DFT (r2SCAN) gives Ba4Pt3Zn (Pmm2) an average Bader volume of Ba of 29.3 Å^3, an average Bader volume of Pt of 34.5 Å^3 and an average Bader volume of Zn of 27.8 Å^3.

r2SCAN+rVV10 gives C20H30N4O10 (#2) an average Bader volume of C of 7.4 Å^3, an average Bader volume of H of 5.3 Å^3, an average Bader volume of O of 17.7 Å^3 and an average Bader volume of N of 10.8 Å^3.

DFT (r2SCAN) predicts that Mn2Ni9Sn (#123) has an average Bader volume of Mn of 10.2 Å^3, an average Bader volume of Ni of 11.7 Å^3 and an average Bader volume of Sn of 14.6 Å^3.

r2SCAN+rVV10 predicts that La6Bi2SbSe3 (#12) has an average Bader volume of La of 24.3 Å^3, an average Bader volume of Bi of 44.4 Å^3, an average Bader volume of Sb of 43.2 Å^3 and an average Bader volume of Se of 34.8 Å^3.